With G₀W₀@r2SCAN, with spin-orbit coupling where it matters, averaged at 300 K, over all directions, we obtain for ZnB2S4 (I-4) an average hole effective mass (G0W0) of 1.00 m_0.